DFT results

[LDA] (001)-oriented Sc2SbSe surface in No. 62, d_slab = 20.2 Å: calculated bandgap energy = 0.00 eV
[HSE06] copper manganese bromide (CuMnBr6) in No. 12: maximum site-projected spin moment = 3.616 μ_B
[r2SCAN] scandium zinc aluminum silicide (Sc3ZnAl3Si2) in No. 189: DOS near E_F (about ±0.2 eV) = 0.479 states/eV per atom
[r2SCAN] strontium zinc bismuth antimonide (SrZnBiSb) in No. 12, neutral zinc monovacancy (V_Zn), periodic cell with 32 atoms: mean radial displacement of the defect's first coordination shell (positive outward) = 0.016 Å, largest atomic shift in the host crystal = 0.174 Å
[WC] (100)-oriented orthorhombic perovskite AlScO3 surface, d_slab = 10.4 Å (remark: doubtful: it includes the strain energy of another functional's geometry): surface formation energy = 1.70 J m-2
[HSE06] Au5Ag2 in C2/c, (001) surface, 14.9 Å film: vacuum work function = 4.60 eV
[vdW-DF2] La-Pd-Ag compound La3Pd2Ag in No. 167, (11-20)-oriented surface, d_slab = 3.8 Å (remark: doubtful: it includes the strain energy of another functional's geometry): surface formation energy = 0.82 J m-2
[mBEEF] Fe4IrCoSi2 in P-4m2: DOS near E_F (about ±0.4 eV) = 0.308 states/eV per atom, spin polarisation near the Fermi level = 38.75 %, maximum site-projected spin moment = 2.895 μ_B
[LDA] (101)-oriented scheelite-type ZrGeO4 surface, d_slab = 8.8 Å: E_vac − E_CBM = 2.99 eV
[r2SCAN] rhodium antimonide (Rh2Sb) in No. 62, (100)-oriented surface, d_slab = 11.4 Å: vacuum work function = 4.42 eV
[PBEsol] CoCu2Al, (11-20) film, about 8 Å thick: DOS near E_F (about ±0.2 eV) = 0.741 states/eV per atom, spin polarisation near the Fermi level = -37.91 %, maximum site-projected spin moment = 1.424 μ_B
[r²SCAN+D3(BJ)-ATM] yttrium scandium oxide (YScO2) in No. 166, (11-20)-oriented surface, d_slab = 10.6 Å (remark: doubtful: it includes the strain energy of another functional's geometry): surface formation energy = 1.28 J m-2
[r²SCAN+SOC] Y-Rh-Au compound Y2Rh3Au in No. 166, indium at the gold position (In_Au), 1/4 substitution: DOS near E_F (about ±0.4 eV) = 0.724 states/eV per atom
[r2SCAN] In3SbTe2 in No. 12, phosphorus at the tellurium position (P_Te), 1/10 substitution (remark: doubtful: it includes the strain energy of another functional's geometry): energy of substitution = 0.79 eV
[HSE06] iron cobalt nitride (Fe6Co2N) in No. 139, (101)-oriented surface, d_slab = 16.5 Å: vacuum work function = 4.59 eV
[LDA] (100)-oriented α-Mg2C3 surface, d_slab = 13.2 Å (remark: doubtful: it includes the strain energy of another functional's geometry): surface formation energy = 1.57 J m-2
[PET-OMat-S (machine-learned potential)] Hf-Fe-Al compound Hf5Fe4Al in No. 123: lowest q = 0 optical phonon frequency ν_opt (minus sign if imaginary) = 41.75 1/cm
[LDA] zirconium zinc nitride (Zr2ZnN) in No. 63: DOS near E_F (about ±0.4 eV) = 0.465 states/eV per atom
[PBEsol] titanium tin sulfide (TiSnS4) in No. 74, (110)-oriented surface, d_slab = 10.0 Å: ionization potential (IP) = 6.20 eV
[PBEsol] (010)-oriented Cu2GeO3 surface in No. 9, d_slab = 5.3 Å: E_vac − E_CBM = 5.02 eV
[PBEsol] (100)-oriented ordered InP0.2As0.8 surface in No. 44, d_slab = 8.6 Å: ionization potential (IP) = 4.97 eV
[mBEEF] ordered ZrS1.5Te0.5 in No. 12, antimony at the sulfur position (Sb_S) (site 2 of 3), 1/18 substitution (remark: doubtful: it includes the strain energy of another functional's geometry): energy of substitution = 3.03 eV
[optB88-vdW] yttrium indium tin selenide (YIn2SnSe4) in No. 10, antimony at the tin position (Sb_Sn), 1/4 substitution: DOS near E_F (about ±0.4 eV) = 0.254 states/eV per atom
[PBEsol] Mg-Au-In compound MgAuIn in No. 216: DOS near E_F (about ±0.2 eV) = 0.389 states/eV per atom, mean Fermi velocity ⟨v_F⟩ = 10.79 10⁵ m/s, isotropic shear modulus μ (Hill approximation) = 21.49 GPa, Hill-averaged Young's modulus = 58.73 GPa, elastic stiffness constant C11 = 100.5 GPa, elastic stiffness constant C12 = 59.77 GPa